{"compound": "ThP2S6(210)", "space_group": "P42/m, tetragonal", "method": "r2SCAN+rVV10", "surface energy [J/m²]": 0.44}
{"compound": "ScMn2Ga5(112)", "space_group": "I4/mmm, tetragonal", "method": "r²SCAN", "surface energy [J/m²]": 1.23}